We ran DD-PBE0 on HSE06 geometries on the C$_{\mathrm{O}}$–La$_{\mathrm{Hf}}$ complex in monoclinic hafnium dioxide (charge -2, spin 1/2, on the O site with 4 Hf at a mean 2.20 Å, about C1 symmetry, nucleus: Hf with 6 O at 2.09 to 2.26 Å and 1 C at 2.20 Å, 2.2 Å from the atom with the most spin) and found that its site spin magnetisation (Voronoi-cell integration) is 0.013 electrons.

When Co on Hf's site in HfZrO4 (Pc) (polar orthorhombic phase, Hf and Zr in alternate (001) planes, charge 0, spin 5/2, about C1 symmetry, nucleus: O with 1 Co at 2.00 Å, 1 Hf at 2.35 Å and 1 Zr at 2.37 Å, 2.0 Å from the atom with the most spin) is calculated with DD-PBE0 on HSE06 geometries (remark: a lower, rearranged state exists), the ¹⁷O isotropic hyperfine coupling constant is -19.2 MHz, the A$_{dip}$(¹⁷O) (A∥ = A$_{iso}$ + 2A_dip) is -22.7 MHz, the e²qQ/h for ¹⁷O is -12.8 MHz and the site spin magnetisation (Voronoi-cell integration) is 0.914 electrons.

We ran LAK on r2SCAN geometries on an In atom (bonded to 6 O; 3.82 Å from the defect) at an O vacancy (charge +2; the missing O was bonded to 2 Ga and 1 Zn; nearest metals Zn at 2.1 Å, Ga at 2.4 Å, Zn at 2.9 Å, Ga at 2.9 Å and In at 3.1 Å) in amorphous InGaZnO4 (remark: such values missed their lab check, which had only other elements; a learned potential made the glass) and found that its ¹¹⁵In C_Q is -154 MHz.

We ran ωB97M-V/SMD//B3LYP-D4 on the reaction SiH$_2$(SiH$_3$)-SiH$_3$ + OH⁻ (Si-Si cleavage, aqueous, Si cluster model) (explicit solvation by 6 further H2O, 1 mol dm⁻³ etchant, by an associative mechanism) (remark: this method missed its lab check) and found that its ΔG$_{PC}$ relative to isolated reactants (T = 25 °C) is -73.4 kJ/mol.